formula, space group, method, remark, highest phonon wavenumber at q = 0 (without LO–TO splitting) [cm⁻¹]
InGaAlN3, P3m1, PET-OMat-S (machine-learned potential), without LO-TO splitting, 740